DFT results

orthorhombic YAgZn2 in Cmcm
functional: r²SCAN
elastic tensor component C11: 146 GPa
elastic tensor component C12: 42.4 GPa
elastic tensor component C13: 68.4 GPa
elastic tensor component C22: 127 GPa
elastic tensor component C23: 77.5 GPa
elastic tensor component C33: 101 GPa

orthorhombic Zr2TiN in Immm
functional: r²SCAN
Zr 4d projected DOS at the Fermi level (states/eV per Zr atom): 0.66
Ti 3d projected DOS at the Fermi level (states/eV per Ti atom): 0.78
N 2p projected DOS at the Fermi level (states/eV per N atom): 0.037

NiPt2Te4 in C2/m
functional: r²SCAN
DOS at EF: 0.45 per eV per atom

rhombohedral Li2Ba2TeO6 in R-3m
functional: r²SCAN
2p orbital population per O atom (occupied states): 5.3
occupied O 2p band centre relative to the VBM: -1.82 eV

tetragonal Y2MnNi3Ga4 in P-4m2
functional: r²SCAN
ΔEf: -0.56 eV per atom

tetragonal Rb2MnV2O7 in P4_2/mnm
functional: r²SCAN+U
4p orbital population per Rb atom (occupied states): 6.0
occupied Rb 4p band centre relative to the VBM: -9.41 eV
3d orbital population per Mn atom (occupied states): 5.1
occupied Mn 3d band centre relative to the VBM: -2.04 eV
3d orbital population per V atom (occupied states): 2.9
occupied V 3d band centre relative to the VBM: -3.92 eV

hexagonal NiIr3 in P-6m2
functional: r²SCAN
bare plasma frequency ωpl: 6.14 eV
rms electron group velocity at EF: 4.08 ×10⁵ m/s
resistivity–mean free path product (ρλ): 6.80 ×10⁻¹⁶ Ω m²
ωp,min: 4.13 eV
Drude plasma energy (maximum over directions): 6.93 eV
resistivity scaling figure of merit ρλ for the best axis: 5.48 ×10⁻¹⁶ Ω m²

trigonal SnSb2O6 in P-31m
functional: r²SCAN shifted to the HSE06 gap
calculated onset energy in excess of the band gap Eg: 0.45 eV
direct absorption onset at α = 10 μm⁻¹: 3.59 eV
α_dir(589 nm): 0.00 per μm
photovoltaic efficiency limit of a 0.5 μm film from direct optical transitions: 6.6 %

orthorhombic ordered Mg0.5Zn0.5Te in Pmn2_1
functional: r²SCAN+rVV10 shifted to the HSE06 gap
zero-frequency electronic refractive index: 2.49
optical permittivity ε_opt: 6.18
index of refraction at 589 nm: 2.68
long-wavelength Δn: 0.029
optical birefringence at 589 nm: 0.041
direct absorption onset at α = 1 μm⁻¹: 2.75 eV

monoclinic Cs2LiVF6 in C2/m
functional: r²SCAN+U
saturation magnetisation μ_0M_s: 0.14 T

V6NiAu in Pm-3
functional: r²SCAN
unscreened intraband plasma energy: 2.46 eV
lowest plasmon excitation energy: 14.81 eV
localised surface plasmon Q factor (−ε1/ε2) for 633 nm light: 0.24
solar absorptance at zero transmittance: 35 %
visible light transmission (VLT) through a 10 nm film: 14 %
average interband dielectric loss factor ε″ over the 800–2500 nm band: 60

tetragonal LiBaHf2F11 in I4/m
functional: r²SCAN+SOC
spin splitting of the valence band: 0.00 meV
α (VB spin splitting): 0.00 eV Å
spin-splitting energy ΔE (CB): 0.00 meV
spin-splitting coefficient α for conduction electrons: 0.00 eV Å

tetragonal TlMnBr2Cl in P4/mmm
functional: r²SCAN+U+rVV10
atomic volume: 27.8 A^3/atom

Ca3Zn4Si2 in C2/m
functional: r²SCAN
remark: metallic, and in good metals electrons carry most of the heat
B/G ratio: 1.35
speed of longitudinal sound waves: 5.26 km s⁻¹
shear sound velocity: 3.22 km s⁻¹
mean acoustic wave velocity: 3.55 km s⁻¹
TD: 383 K
glass limit of κ_lat: 0.85 W m-1 K-1

C11H15ClN4 in P21
functional: r²SCAN+rVV10
band-gap shift per unit pressure: 52.1 meV/GPa
calculated band gap volume deformation potential: -0.67 eV
calculated dE_g^dir/d ln V: -0.69 eV
inverse volume compressibility: 12.9 GPa

orthorhombic La3PdN in Pnma
functional: r²SCAN
2p orbital population per N atom (occupied states): 3.9
band center ε_2p − EF of occupied N states: -2.88 eV